First-principles data

Compound, Case, Method, Remark, Change from the bulk in the spacing between cation layers 5 and 6 (counted from the polarization's positive face) [%]
"free-standing HfO2 slab (parent phase: polar orthorhombic Pca21, orientation: (001), cation layers: 8)", "c as the polar axis, 1×2 slab, 1 O²⁻ removed from the negative side and placed on the positive side in each 52 Å² cell", r2SCAN+rVV10, not checked against measurements, -0.1